formula  symmetry  system  functional  softest optical mode frequency at q = 0 (negative if unstable) [1/cm]
TaNbCo₃Cu intermetallic  No. 160  (0001)-plane biaxial strain: +3%, cell clamped out of plane  PET-OMat-S (machine-learned potential)  -47.49
SnSe (tin selenide)  No. 139  at 2 GPa  DFT (LDA)  43.12